r2SCAN gives carbon substituted for silicon near the interface of SiO2 with the (11-20) face of 4H-SiC (4H-SiC region, 6.8 Å from interface no. 1, 4 C in the site's first coordination shell) (remark: one site in one model; the same calculation in HSE06 missed its lab check) a U_eff (q = 0) of 4.01 eV.